First-principles data

r²SCAN+U+rVV10 predicts that Pb2MnSnBr8 [P2/m] has an electron effective mass m<sub>n</sub>* (density of states) of 2.1 mₑ, a conduction-band effective DOS at 300 K of 7.9e+19 per cm³, a gap to the next-higher conduction band in the same spin channel of 0.04 eV, a m<sub>h</sub>* of 1.1 mₑ, an effective hole mass for density of states calculations of 1.8 mₑ and a valence band effective density of states N<sub>v</sub> at 300 K of 5.9e+19 per cm³.
DFT-r2SCAN gives Rb<sub>3</sub>K<sub>4</sub>AgF<sub>8</sub> [C2/m] an electron effective mass m<sub>n</sub>* (density of states) of 0.71 mₑ, a conduction-band effective DOS at 300 K of 1.5e+19 per cm³, a ΔE to next CB of 2.49 eV, a m<sub>h</sub>* of 37 mₑ, an effective hole mass for density of states calculations of 22 mₑ and a valence band effective density of states N<sub>v</sub> at 300 K of 2.7e+21 per cm³.
DFT-r2SCAN predicts that NdMoO<sub>4</sub>Br [P-1] has an electron effective mass m<sub>n</sub>* (density of states) of 1.4 mₑ, a conduction-band effective DOS at 300 K of 4.2e+19 per cm³, a ΔE to next CB of 0.29 eV, a m<sub>h</sub>* of 1.7 mₑ, an effective hole mass for density of states calculations of 5.9 mₑ and a valence band effective density of states N<sub>v</sub> at 300 K of 3.6e+20 per cm³.
DFT-r2SCAN predicts that LaSe2F [P-1] has an electron effective mass m<sub>n</sub>* (density of states) of 1.3 mₑ, a conduction-band effective DOS at 300 K of 3.8e+19 per cm³, a ΔE to next CB of 0.92 eV, a m<sub>h</sub>* of 1.7 mₑ, an effective hole mass for density of states calculations of 1.8 mₑ and a valence band effective density of states N<sub>v</sub> at 300 K of 6.3e+19 per cm³.
DFT-r2SCAN predicts that Sr2Ag3US6 [C2/m] has an electron effective mass m<sub>n</sub>* (density of states) of 5.1 mₑ, a conduction-band effective DOS at 300 K of 2.9e+20 per cm³, a gap to the next-higher conduction band in the same spin channel of 0.02 eV, a m<sub>h</sub>* of 1.4 mₑ, an effective hole mass for density of states calculations of 2.9 mₑ and a valence band effective density of states N<sub>v</sub> at 300 K of 1.2e+20 per cm³.
DFT-r2SCAN gives SiO<sub>2</sub> [I-42d] an electron effective mass m<sub>n</sub>* (density of states) of 0.55 mₑ, a conduction-band effective DOS at 300 K of 1e+19 per cm³, a ΔE to next CB of 3.09 eV, a m<sub>h</sub>* of 4.3 mₑ, an effective hole mass for density of states calculations of 6.7 mₑ and a valence band effective density of states N<sub>v</sub> at 300 K of 4.3e+20 per cm³.
DFT-r2SCAN predicts that SrRuF5 [C2/c] has an electron effective mass m<sub>n</sub>* (density of states) of 20 mₑ, a conduction-band effective DOS at 300 K of 2.2e+21 per cm³, a gap to the next-higher conduction band in the same spin channel of 0.46 eV, a m<sub>h</sub>* of 6.8 mₑ, an effective hole mass for density of states calculations of 15 mₑ and a valence band effective density of states N<sub>v</sub> at 300 K of 1.5e+21 per cm³.
r²SCAN+rVV10 gives Cs3ICl2 [P-3m1] an electron effective mass m<sub>n</sub>* (density of states) of 0.40 mₑ, a conduction-band effective DOS at 300 K of 6.3e+18 per cm³, a ΔE to next CB of 1.16 eV, a m<sub>h</sub>* of 5.5 mₑ, an effective hole mass for density of states calculations of 8.2 mₑ and a valence band effective density of states N<sub>v</sub> at 300 K of 5.9e+20 per cm³.
DFT-r2SCAN predicts that LaZnB<sub>5</sub>O<sub>10</sub> [P2<sub>1</sub>/c] has an electron effective mass m<sub>n</sub>* (density of states) of 28 mₑ, a conduction-band effective DOS at 300 K of 3.7e+21 per cm³, a ΔE to next CB of 0.00 eV, a m<sub>h</sub>* of 15 mₑ, an effective hole mass for density of states calculations of 13 mₑ and a valence band effective density of states N<sub>v</sub> at 300 K of 1.1e+21 per cm³.
r²SCAN+U predicts that Rb<sub>2</sub>VF<sub>6</sub> [Immm] has an electron effective mass m<sub>n</sub>* (density of states) of 12 mₑ, a conduction-band effective DOS at 300 K of 1.1e+21 per cm³, a gap to the next-higher conduction band in the same spin channel of 0.00 eV, a spin splitting between the conduction band edges of 0.72 eV, a m<sub>h</sub>* of 45 mₑ and an effective hole mass for density of states calculations of 12 mₑ.
r²SCAN+rVV10 predicts that Hg<sub>3</sub>SiTe<sub>2</sub>F<sub>6</sub> [C2/m] has an electron effective mass m<sub>n</sub>* (density of states) of 0.76 mₑ, a conduction-band effective DOS at 300 K of 1.7e+19 per cm³, a ΔE to next CB of 0.66 eV, a m<sub>h</sub>* of 1.1 mₑ, an effective hole mass for density of states calculations of 1.1 mₑ and a valence band effective density of states N<sub>v</sub> at 300 K of 2.9e+19 per cm³.
r²SCAN+rVV10 predicts that Fr<sub>2</sub>TlSbBr<sub>6</sub> [Fm-3m] has an electron effective mass m<sub>n</sub>* (density of states) of 0.93 mₑ, a conduction-band effective DOS at 300 K of 2.2e+19 per cm³, a ΔE to next CB of 0.00 eV, a m<sub>h</sub>* of 0.12 mₑ, an effective hole mass for density of states calculations of 0.11 mₑ and a valence band effective density of states N<sub>v</sub> at 300 K of 9.3e+17 per cm³.
DFT-r2SCAN gives Ag3PdSc3O8 [C2/m] an electron effective mass m<sub>n</sub>* (density of states) of 2.6 mₑ, a conduction-band effective DOS at 300 K of 1.1e+20 per cm³, a ΔE to next CB of 0.82 eV, a m<sub>h</sub>* of 2.8 mₑ, an effective hole mass for density of states calculations of 4.6 mₑ and a valence band effective density of states N<sub>v</sub> at 300 K of 2.5e+20 per cm³.
r²SCAN+rVV10 gives Li2UI6 [P-31m] an electron effective mass m<sub>n</sub>* (density of states) of 12 mₑ, a conduction-band effective DOS at 300 K of 1e+21 per cm³, a gap to the next-higher conduction band in the same spin channel of 0.00 eV, a m<sub>h</sub>* of 13 mₑ, an effective hole mass for density of states calculations of 11 mₑ and a valence band effective density of states N<sub>v</sub> at 300 K of 8.6e+20 per cm³.
r²SCAN+U predicts that Pr2NiO4 [I4/mmm] has an electron effective mass m<sub>n</sub>* (density of states) of 0.47 mₑ, a conduction-band effective DOS at 300 K of 8.1e+18 per cm³, a gap to the next-higher conduction band in the same spin channel of 1.35 eV, a m<sub>h</sub>* of 0.98 mₑ, an effective hole mass for density of states calculations of 3.3 mₑ and a valence band effective density of states N<sub>v</sub> at 300 K of 1.5e+20 per cm³.
r²SCAN+rVV10 predicts that C<sub>14</sub>H<sub>9</sub>BrN<sub>2</sub> [P2<sub>1</sub>] has an electron effective mass m<sub>n</sub>* (density of states) of 16 mₑ, a conduction-band effective DOS at 300 K of 1.5e+21 per cm³, a ΔE to next CB of 0.00 eV, a m<sub>h</sub>* of 3.1 mₑ, an effective hole mass for density of states calculations of 6.2 mₑ and a valence band effective density of states N<sub>v</sub> at 300 K of 3.9e+20 per cm³.
r²SCAN+rVV10 gives SrYAgCl6 [P-31c] an electron effective mass m<sub>n</sub>* (density of states) of 5.4 mₑ, a conduction-band effective DOS at 300 K of 3.1e+20 per cm³, a ΔE to next CB of 0.00 eV, a m<sub>h</sub>* of 21 mₑ, an effective hole mass for density of states calculations of 14 mₑ and a valence band effective density of states N<sub>v</sub> at 300 K of 1.4e+21 per cm³.
DFT-r2SCAN predicts that K<sub>2</sub>PdF<sub>4</sub> [C2/m] has an electron effective mass m<sub>n</sub>* (density of states) of 14 mₑ, a conduction-band effective DOS at 300 K of 1.3e+21 per cm³, a ΔE to next CB of 2.71 eV, a m<sub>h</sub>* of 37 mₑ, an effective hole mass for density of states calculations of 29 mₑ and a valence band effective density of states N<sub>v</sub> at 300 K of 3.9e+21 per cm³.
r²SCAN+rVV10 predicts that Cs<sub>2</sub>KPmCl<sub>6</sub> [P2<sub>1</sub>/c] has an electron effective mass m<sub>n</sub>* (density of states) of 3.7 mₑ, a conduction-band effective DOS at 300 K of 1.8e+20 per cm³, a ΔE to next CB of 0.00 eV, a m<sub>h</sub>* of 19 mₑ, an effective hole mass for density of states calculations of 19 mₑ and a valence band effective density of states N<sub>v</sub> at 300 K of 2.1e+21 per cm³.
DFT-r2SCAN gives Na2Ni2NpSe4 [P-1] an electron effective mass m<sub>n</sub>* (density of states) of 3.1 mₑ, a conduction-band effective DOS at 300 K of 1.3e+20 per cm³, a gap to the next-higher conduction band in the same spin channel of 0.14 eV, a m<sub>h</sub>* of 2.6 mₑ, an effective hole mass for density of states calculations of 3.9 mₑ and a valence band effective density of states N<sub>v</sub> at 300 K of 1.9e+20 per cm³.
r²SCAN+rVV10 predicts that C12H18BrN4O3Re [P-1] has an electron effective mass m<sub>n</sub>* (density of states) of 8.3 mₑ, a conduction-band effective DOS at 300 K of 6e+20 per cm³, a ΔE to next CB of 0.00 eV, an effective hole mass for density of states calculations of 18 mₑ, a valence band effective density of states N<sub>v</sub> at 300 K of 1.9e+21 per cm³ and an E(VB) − E(VB−1) of 0.01 eV.
DFT-r2SCAN predicts that Ba<sub>2</sub>CuZn<sub>2</sub>P<sub>3</sub> [P6<sub>3</sub>/mmc] has an electron effective mass m<sub>n</sub>* (density of states) of 1.5 mₑ, a conduction-band effective DOS at 300 K of 4.6e+19 per cm³, a ΔE to next CB of 0.00 eV, a m<sub>h</sub>* of 0.43 mₑ, an effective hole mass for density of states calculations of 0.95 mₑ and a valence band effective density of states N<sub>v</sub> at 300 K of 2.3e+19 per cm³.
r²SCAN+rVV10 gives KSrHgSb [F-43m] an electron effective mass m<sub>n</sub>* (density of states) of 1.9 mₑ, a conduction-band effective DOS at 300 K of 6.4e+19 per cm³, a ΔE to next CB of 0.12 eV, a m<sub>h</sub>* of 0.35 mₑ, an effective hole mass for density of states calculations of 1.9 mₑ and a valence band effective density of states N<sub>v</sub> at 300 K of 6.7e+19 per cm³.
r²SCAN+rVV10 predicts that Na<sub>2</sub>RaCl<sub>4</sub> [Cmcm] has an electron effective mass m<sub>n</sub>* (density of states) of 0.85 mₑ, a conduction-band effective DOS at 300 K of 2e+19 per cm³, a ΔE to next CB of 0.16 eV, a m<sub>h</sub>* of 4.0 mₑ, an effective hole mass for density of states calculations of 5.3 mₑ and a valence band effective density of states N<sub>v</sub> at 300 K of 3.1e+20 per cm³.
r²SCAN+rVV10 predicts that Ba<sub>8</sub>Sb<sub>5</sub>Cl [I-4] has an electron effective mass m<sub>n</sub>* (density of states) of 0.68 mₑ, a conduction-band effective DOS at 300 K of 1.4e+19 per cm³, a ΔE to next CB of 0.08 eV, a m<sub>h</sub>* of 0.77 mₑ, an effective hole mass for density of states calculations of 1.6 mₑ and a valence band effective density of states N<sub>v</sub> at 300 K of 4.8e+19 per cm³.
DFT-r2SCAN predicts that Cs<sub>2</sub>YPuO<sub>6</sub> [Fm-3m] has an electron effective mass m<sub>n</sub>* (density of states) of 21 mₑ, a conduction-band effective DOS at 300 K of 2.4e+21 per cm³, a gap to the next-higher conduction band in the same spin channel of 0.00 eV, a m<sub>h</sub>* of 6.7 mₑ, an effective hole mass for density of states calculations of 20 mₑ and a valence band effective density of states N<sub>v</sub> at 300 K of 2.2e+21 per cm³.
r²SCAN+rVV10 predicts that C<sub>3</sub>H<sub>4</sub>Cl<sub>2</sub>N<sub>4</sub>O<sub>4</sub> [Cc] has an electron effective mass m<sub>n</sub>* (density of states) of 9.7 mₑ, a conduction-band effective DOS at 300 K of 7.6e+20 per cm³, a ΔE to next CB of 0.00 eV, a m<sub>h</sub>* of 28 mₑ, an effective hole mass for density of states calculations of 17 mₑ and a valence band effective density of states N<sub>v</sub> at 300 K of 1.8e+21 per cm³.
r²SCAN+rVV10 gives Sr3GeAs4 [Pnma] an electron effective mass m<sub>n</sub>* (density of states) of 2.0 mₑ, a conduction-band effective DOS at 300 K of 7.2e+19 per cm³, a ΔE to next CB of 0.00 eV, a m<sub>h</sub>* of 0.34 mₑ, an effective hole mass for density of states calculations of 0.81 mₑ and a valence band effective density of states N<sub>v</sub> at 300 K of 1.8e+19 per cm³.
DFT-r2SCAN predicts that InAl<sub>2</sub>CrSe<sub>6</sub> [C2/c] has an electron effective mass m<sub>n</sub>* (density of states) of 6.0 mₑ, a conduction-band effective DOS at 300 K of 3.7e+20 per cm³, a gap to the next-higher conduction band in the same spin channel of 0.00 eV, a m<sub>h</sub>* of 1.7 mₑ, an effective hole mass for density of states calculations of 4.1 mₑ and a valence band effective density of states N<sub>v</sub> at 300 K of 2.1e+20 per cm³.
DFT-r2SCAN gives TaNbRh<sub>2</sub>Sn<sub>2</sub> [Pm] an electron effective mass m<sub>n</sub>* (density of states) of 0.39 mₑ, a conduction-band effective DOS at 300 K of 6.1e+18 per cm³, a ΔE to next CB of 0.06 eV, a m<sub>h</sub>* of 0.88 mₑ, an effective hole mass for density of states calculations of 3.6 mₑ and a valence band effective density of states N<sub>v</sub> at 300 K of 1.7e+20 per cm³.
DFT-r2SCAN predicts that NaLiZnS<sub>2</sub> [P3m1] has an electron effective mass m<sub>n</sub>* (density of states) of 0.25 mₑ, a conduction-band effective DOS at 300 K of 3.1e+18 per cm³, a ΔE to next CB of 3.00 eV, a m<sub>h</sub>* of 1.7 mₑ, an effective hole mass for density of states calculations of 3.2 mₑ and a valence band effective density of states N<sub>v</sub> at 300 K of 1.5e+20 per cm³.
DFT-r2SCAN gives CsNpVO<sub>6</sub> [Imma] an electron effective mass m<sub>n</sub>* (density of states) of 2.4 mₑ, a conduction-band effective DOS at 300 K of 9.1e+19 per cm³, a gap to the next-higher conduction band in the same spin channel of 0.00 eV, an effective hole mass for density of states calculations of 40 mₑ, a valence band effective density of states N<sub>v</sub> at 300 K of 6.4e+21 per cm³ and a spacing between the uppermost valence band and the next one of like spin of 0.00 eV.